First-principles data

r2SCAN run on silicon carbide (SiC) [F-43m], interstitial B at the core of the 90° Shockley partial dislocation with C core atoms, Burgers vector 1/6⟨112⟩, line along ⟨110⟩, glide plane (111), core structure: glide set, with the double-period reconstruction, one defect per 12.3 Å of line finished: distance between boron and its closest atom in the bulk, charge +3 = 1.74 Å, Lowdin charge of B, bulk defect in charge state +3 = 0.20 e
r²SCAN with HSE06 band edges run on YAl₃N₄ [Cm], Al-site vanadium, atomically ordered alloy, substitution at the 2a Wyckoff site, 4 neighbouring N atoms, average site–N distance 1.95 Å (remark: a charge may not be stable; this method missed its lab check) finished: lowest thermodynamically stable charge state = -1 e
HSE06 run on wurtzite aluminum nitride, Al-site Ca adjacent to Al-site Y (CaAl–YAl), charge +1, spin 1, about Cs symmetry, nucleus: N with 4 Al at 1.86 to 1.90 Å, 2.79 Å from the atom with the most spin, mean of 2 alike finished: smallest-magnitude principal value of the ¹⁴N hyperfine tensor = 0.24 MHz, ¹⁴N A-tensor eigenvalue of intermediate magnitude = 0.26 MHz, principal ¹⁴N hyperfine coupling constant of largest magnitude = 5.22 MHz, core spin-polarisation contribution to the ¹⁴N Fermi contact term = -1.57 MHz
HISS run on extra H atom placed interstitially in amorphous In-Ga-Sn-Zn oxide with In:Ga:Sn:Zn = 2:1:1:2, structure 4, 145 atoms per cell, EF = EC, μ = ½E(H₂) (remark: a learned potential made the glass; the activation energy is too high, to judge by measurements on In-Ga-Zn oxides) finished: E_f + Em (lowest formation energy, long-range migration barrier), q = +1 = 0.53 eV
ωB97M-V/SMD//B3LYP-D4 run on aqueous-phase Si–O bond-breaking reaction between H₃PO₄ and Si(OH)₃-OH, cluster-continuum, 1 added explicit waters, etchant at 1 M, addition–elimination via an adduct (remark: this method missed its lab check) finished: ΔG‡ at 25 °C (maximum rise in G from the reactants or any prior minimum) = 56.3 kJ/mol, log₁₀(k_TST/s⁻¹) per bond (25 °C, [etchant] = 1 M) = 2.9, log10 of the bimolecular Eyring rate constant per bond (L mol⁻¹ s⁻¹, 25 °C, dilute limit) = 2.9
r²SCAN+rVV10 run on otherwise clean Si(001)-2×1, band of the bend of SiH bonded to two Si and Sn (the lower in wavenumber of 2 such; one mode per cell) at the reacting site before the step H* + H* → H2(g) (at the two atoms of one dimer (Si-H and Sn-H)), 2.4 nm² cell finished: harmonic frequency ω = 569 cm⁻¹, harmonic wavenumber ν̃ of the deuterated analogue (D instead of H) = 421 cm⁻¹
r²SCAN ΔSCF on r²SCAN+rVV10 geometries run on bare W(110) surface, N atom (bonded to 2 C and Zr) of intact adsorbed Zr(NMe2)4, coverage 0.88 × 10¹⁴ cm⁻² (remark: not checked against measurements; at best metastable, as a reacted form is lower; the hole is probably overscreened in this small cell; a charge-transfer final state, so the main line may lie higher) finished: N 1s XPS chemical shift vs. N bonded to 2 C and Zr in gas-phase Zr[N(CH3)2]4 (adsorbate-free surface work function added) = 0.24 eV, final-state (screening) part of the N 1s shift (relative to N bonded to 2 C and Zr in gaseous Zr(NMe2)4, after adding the adsorbate-free surface's work function) = -1.58 eV
r2SCAN run on ordered In₀.₂₅Al₀.₇₅P [P-43m], In-site La (LaIn), ordered phase of the alloy finished: Q_Bader(La), q = 0 = 1.70 e
HSE06-D3(BJ)//r²SCAN+rVV10 run on amorphous ZrF4, reaction ZrBr3* + F* → Zr vacancy + ZrFBr3(g) at a top Zr atom (originally bonded to 6 F), 1.39 nm² cell (remark: not checked against measurements; a state may be metastable; one site of one small amorphous model) finished: etch product desorption energy = 1.82 eV
r²SCAN+rVV10//rev-vdW-DF2 run on CHC(O)CCHCHC adsorbed on Pt(111) (remark: the same calculation in rev-vdW-DF2 missed its lab check) finished: formation energy relative to CH₄(g), H₂O(g) and H₂(g) = 7.85 eV
LDA run on Pca2₁ Hf₀.₅Zr₀.₅O₂ with Y on 6.25% and Ta on 6.25% of the cation sites, (001) epitaxial film, -2% biaxial strain, alloy modeled by one Hf₁₄Zr₁₄Y₂Ta₂O₆₄ SQS, polarization reversal of 32 formula units along the lowest path found without constraints (remark: not checked against measurements; the path passes a structure below both polar states) finished: switching barrier Eb = 34.6 meV per formula unit
rev-vdW-DF2 run on bare Mo(110), band of the symmetric stretch of H bonded to Mo and Si (mixed with the antisymmetric stretch of H bonded to Mo and Si; 2 modes per cell) at the reacting site after the step SiH4 → SiH3* + H*, 1.1 nm² cell (remark: such values missed their lab check in r2SCAN+rVV10; the product may have lower forms) finished: harmonic band position averaged over modes with intensities as weights = 1462 cm⁻¹
PBEsol on HSE06 geometries run on quartz (silicon dioxide) [P3₂21], Si-site Al adjacent to O-site S (AlSi–SO), +2 charge state, S = 1/2, symmetry close to C1 finished: total spin population on the Al atoms = 0.00 electrons, total spin population on the O atoms = 0.32 electrons, total spin population on the S atoms = 0.67 electrons, total spin population on the Si atoms = 0.01 electrons
dielectric-dependent r²SCAN hybrid on r²SCAN geometries run on ZnTe [F-43m], interstitial H at the Zn core of the 30° Shockley partial, Burgers vector 1/6⟨112⟩, line along ⟨110⟩, glide plane (111), core structure: glide set, unreconstructed, one defect per 17.3 Å of line (remark: the same calculation in r2SCAN missed its lab check in Si; includes the potential of a charged line, which depends on the cell) finished: segregation energy from the bulk (charge state +1) to the dislocation core (charge state -1), Fermi level at mid-gap, sign chosen so that positive means attraction = 2.17 eV
TASK run on interstitial O near the Si(001)/HfO₂ interface, 0.9 Å deep on the Si side of interface 2, lower Si(001)/HfO₂, 2 Si bonds at q = 0, 2 Si bonds at q = -2 (remark: one site in one model; one charge is only metastable; its rebonding leaves an atom further out short of a bond; the same calculation in HSE06 missed its lab check) finished: (0/-1) charge transition level above the Si VBM = 3.51 eV
r²SCAN with HSE06 band edges run on ferroelectric LN [R3c], Nb-site Er (ErNb), using elemental reference phases for the atomic chemical potentials (remark: the guest's 4f shell is frozen; not checked against measurements) finished: defect formation enthalpy with the Fermi energy at midgap = 1.20 eV, defect charge state q (EF at midgap) = -2 e
r²SCAN on HSE06 geometries run on bixbyite indium(III) oxide [Ia-3], In-site Ir (IrIn), charge +2, spin 1, on the In site with 6 O at a mean 2.18 Å, about Ci symmetry, nucleus: Ir with 6 O at 1.90 to 2.02 Å, part of the defect and with the most spin finished: site spin magnetisation (Voronoi-cell integration) = 1.152 electrons
LC-ωPBE + transition-state theory with a kT/h prefactor run on Si dangling bond back-bonded to three O atoms near the Si(001)/SiO₂ interface, model 3, 3.6 Å into the amorphous SiO2 from interface 2, total charge 0, reaction: Si• + H2O → Si-OH + H (remark: one path at one site in one model; the bonds that change differ from those named; the products have a lower arrangement; not checked against measurements) finished: zero-point-corrected log10 of the reverse reaction rate in s⁻¹ at 125 °C = -1.1, zero-point-corrected log10 of the reverse reaction rate in s⁻¹ at 400 °C = 4.8
transition-state theory on RPBE with PBEsol's prefactor run on one adsorbed Os atom on an Pd(100) substrate (remark: the same calculation in r2SCAN+rVV10 missed its lab check on barriers; the adatom is metastable, as it's lower once it enters or rearranges the surface; the slab's magnetism may be an artefact) finished: per-path rate constant for hopping in the lowest-barrier direction at 25 °C = 2.1e-10 s⁻¹, per-path rate constant for hopping in the lowest-barrier direction at 100 °C = 6e-06 s⁻¹, per-path rate constant for hopping in the lowest-barrier direction at 250 °C = 0.70 s⁻¹, per-path rate constant for hopping in the lowest-barrier direction at 400 °C = 450 s⁻¹
binary-encounter-Bethe (BEB) theory on Hartree-Fock orbitals with an ωB97M-V threshold run on gaseous ScCl2(NHtBu), name: (tert-butylamido)dichloroscandium (remark: not checked against measurements) finished: total ionisation cross section σ_ion for 70 eV electrons = 21.8 Å², total ionisation cross section σ_ion for 100 eV electrons = 21.2 Å², total ionisation cross section σ_ion for 200 eV electrons = 16.8 Å², total ionisation cross section σ_ion for 500 eV electrons = 9.84 Å², total ionisation cross section σ_ion for 1000 eV electrons = 5.96 Å²
r²SCAN+rVV10 run on As₂Se₃ (amorphous), reaction As-As + HF → As-F + H-As of one molecule with one As-As bond, at one 2.51 Å bond picked as typical, with the attacked As bonded to 2 Se and 1 As, and the leaving As to 2 Se and 1 As at angles of 94° and 101° to the bond, with the molecule beside it, before it reacts (remark: a learned potential made the glass) finished: internuclear distance r(As–As), attacked atom to leaving atom = 2.52 Å, distance between the attacked As and the F of the molecule = 3.78 Å, distance of the transferred hydrogen atom from the molecule's fluorine atom = 0.97 Å, leaving As–transferred H separation = 3.47 Å
PBEsol run on wurtzite ZnO co-doped with Na (16.7% of cation sites) and B (16.7% of cation sites), fully relaxed, single Zn₃₂Na₈B₈O₄₈ SQS (remark: not checked against measurements) finished: lattice parameter a = 3.205 Å, lattice parameter c = 5.150 Å
LDA run on Co at the Σ3 (112) symmetric tilt boundary with a [1-10] tilt axis in fcc copper, on Cu sites, solute coverage 3.19 atoms/nm² (remark: the solute's site lies off the boundary plane) finished: magnetic moment of the Co impurity = 1.13 μB
r²SCAN on HSE06 geometries run on h-boron nitride [P6₃/mmc], B-site Mg adjacent to the N vacancy (MgB–VN), measured cell parameters, net charge -1, electron spin 1/2, defect symmetry close to Cs finished: total spin population on the B atoms = 0.77 electrons, total spin population on the Mg atoms = 0.08 electrons, total spin population on the N atoms = 0.15 electrons
PBEsol ΔSCF on r²SCAN+rVV10 geometries run on fluorinated wurtzite ZnO(0001), with 5.6 bridging F per nm², C atom (in C2H3O2; bonded to 3 H and C) of reacted acetic acid (split into C2H3O2 (on Zn) and H (on F)), coverage 0.92 × 10¹⁴ cm⁻² (remark: its lab check passed, but had no case like this; the slab has an unscreened polarization field; the slab's own field lowers the top's lines by roughly 0.2 eV against the substrate's; other products may be lower) finished: EB(C 1s) (adsorbate-free surface E_vac = 0, calibrated to one experimental line) = 290.55 eV
CCSD(T)//ωB97X-D3(BJ) run on vapor-phase elimination of atomic Br from NbBr₅ to give NbBr₄ (remark: not checked against measurements) finished: BDE(0 K) = 2.14 eV
r2SCAN run on amorphous oxide with a metal composition of In:Ga:Zn = 2:1:3, O atom (neighbours Zn at 1.85 Å (which has 3 O), Zn at 1.93 Å (4 O), In at 2.07 Å (5 O); 3.37 Å from the defect) at an O vacancy (charge +2; the missing O was bonded to 1 Ga and 3 Zn; nearest metals Zn at 2.3 Å, Zn at 2.4 Å, Zn at 2.6 Å, Ga at 3.0 Å and Zn at 3.4 Å) (remark: not checked against measurements; a learned potential made the glass; without the cell's charged background, about 0.2 eV higher per unit of positive charge; with the core hole its sign may differ) finished: initial-state O 1s binding energy relative to the average for oxygen in the defect-free film = 0.30 eV, initial-state chemical shift of the O 1s XPS binding energy from the same atom's defect-free value = 0.49 eV
PBE0-D3(BJ)/SMD//B3LYP-D4 run on In–N bond cleavage in In(OH)₂(H₂O)-NH₂ (a cluster model of InN) by HCl in aqueous solution, extra explicit H2O: 3, etchant: 1 mol/L, preassociated, pathway: metal binds incoming ligand first (remark: this method missed its lab check; includes the metal's uptake of water; the metal may hold too few waters) finished: ΔG(separated reactants → reactant complex) at 25 °C = -49.1 kJ/mol, ΔG_TS1 relative to the sum of the isolated reactants (In–Cl bond making, T = 25 °C) = -27.1 kJ/mol, G(intermediate) − G(separated reactants) at 25 °C (bond intact, new non-aqua ligand on the metal) = -71.2 kJ/mol, ΔG_TS2 relative to the free reactants (In-N breaking, T = 25 °C) = -23.4 kJ/mol, G(product complex) − G(separated reactants) at 25 °C = -52.9 kJ/mol
r2SCAN run on indium gallium oxide (amorphous, 1 In per 5 Ga), O atom (bonded to 3 Ga; 2.70 Å from the defect) at an O vacancy with one H 3.0 Å away (charge -1; as H on metal; the missing O was bonded to 3 Ga; the metals nearest to the vacant site are Ga at 1.4 Å, Ga at 1.7 Å, Ga at 2.2 Å, Ga at 3.5 Å and Ga at 3.5 Å) (remark: such values missed their lab check; a learned potential made the glass; metals trap two of the electrons, and in HSE06 such forms are almost never as stable as charge +1; includes a lasting rearrangement of the glass) finished: nuclear quadrupole coupling constant C_Q of ¹⁷O = 5.70 MHz, asymmetry parameter η of the electric field gradient tensor = 0.08
HSE06-D3(BJ)//r²SCAN+rVV10 run on bulk solid Ga₂O₃ [C2/m], etch reaction 1/2 Ga2O3(s) + 3 iPrOH(g) → Ga(OiPr)3(g) + 1.5 H2O(g) (remark: only r2SCAN+rVV10 has a lab check's verdict) finished: total reaction energy per atom removed = 1.87 eV
binary-encounter-Bethe (BEB) theory on G0W0 levels//ωB97X-D3(BJ) run on gaseous Sn(OH)(dmamp), name: (1-dimethylamino-2-methyl-2-propoxo)(hydroxo)tin (remark: not checked against measurements) finished: total ionisation cross section σ_ion for 70 eV electrons = 27.9 Å², total ionisation cross section σ_ion for 100 eV electrons = 27.2 Å², total ionisation cross section σ_ion for 200 eV electrons = 21.6 Å², total ionisation cross section σ_ion for 500 eV electrons = 12.7 Å², total ionisation cross section σ_ion for 1000 eV electrons = 7.70 Å²
DD-r²SCAN run on ZrSiO4 [I41/amd], La on Zr's site next to P on Si's site, in its lowest form at each charge (remark: the supercell may bias an open shell's anisotropy; not checked against measurements) finished: formation energy shift per percent of tensile biaxial (001) strain, q = +1, at EF = EV = -331 meV/%, strain derivative of the defect formation energy for uniaxial stress along [100] (tensile strain positive), charge state +1, EF at the VBM, minimum over defect orientations = -168 meV/%, max. dE_f/dε over orientations (uniaxial stress ∥ [100], tensile ε > 0, q = +1, EF = E_VBM) = -148 meV/%